Computed values

With transition-state theory on RPBE//r²SCAN+rVV10, we obtain for the reaction O-SiH3* + iPrOH → O-SiH2(OiPr)* + H2 (co-reactant's ligand exchange; following O-H* + SiH3(NiPr2) → O-SiH3* + HNiPr2; the grafted Si is bonded to one O of the surface) on (101)-oriented alpha-cristobalite SiO2 with a silanol number of 4.9 OH/nm2 (all single silanols) (1.63 nm² cell) (remark: r2SCAN+rVV10 missed its lab check on barriers; a higher saddle may lie on the way) a log_10 k(300 °C) for barrier crossing by the adsorbed reactant (k in s⁻¹) of -2.1 and a log_10 k(400 °C) for barrier crossing by the adsorbed reactant (k in s⁻¹) of -0.2.